DFT results

- the gas-phase reaction TiH(OtBu)3 → Ti(OtBu)2 + tBuOH: transition-state theory on r2SCAN-D4//PBE0-D3(BJ) (remark: not checked against measurements; the saddle lies below the separated products; the program warned about an electronic state; the products need a change of spin) log10 of the high-pressure-limit rate constant in s⁻¹ at 200 °C -13.3, log10 of the high-pressure-limit rate constant in s⁻¹ at 300 °C -8.5, log10 of the high-pressure-limit rate constant in s⁻¹ at 400 °C -5.1
- the gas-phase reaction InH2(iBu) → InH + isobutane: transition-state theory on CCSD(T)//PBE0-D3(BJ) (remark: not checked against measurements) log10 of the high-pressure-limit rate constant in s⁻¹ at 200 °C -9.2, log10 of the high-pressure-limit rate constant in s⁻¹ at 300 °C -5.3, log10 of the high-pressure-limit rate constant in s⁻¹ at 400 °C -2.5
- gas-phase reaction Hf(NMe2)3(NEt2) → Hf(NHEt)(NMe2)3 + C2H4: transition-state theory on CCSD(T)//PBE0-D3(BJ) (remark: not checked against measurements) log10 of the high-pressure-limit rate constant in s⁻¹ at 200 °C -17.4, log10 of the high-pressure-limit rate constant in s⁻¹ at 300 °C -12.0, log10 of the high-pressure-limit rate constant in s⁻¹ at 400 °C -8.2
- gas-phase reaction GeH3(OiPr) → GeH3(OH) + propene: transition-state theory on CCSD(T)//PBE0-D3(BJ) (remark: not checked against measurements) log10 of the high-pressure-limit rate constant in s⁻¹ at 200 °C -15.3, log10 of the high-pressure-limit rate constant in s⁻¹ at 300 °C -10.2, log10 of the high-pressure-limit rate constant in s⁻¹ at 400 °C -6.6